Simulation summary

* Sr6Mg2N (Fm-3m), neutral strontium self-interstitial (Sr(i)), relative to the pure elements, supercell of 36 atoms: DFT-HSE06 (remark: doubtful: it includes the strain energy of another functional's geometry) energy of formation 2.37 eV
* SrCa2YSe4 (P2/m), neutral yttrium vacancy (V(Y)), relative to the pure elements, supercell of 32 atoms: DFT-r2SCAN energy of formation 1.12 eV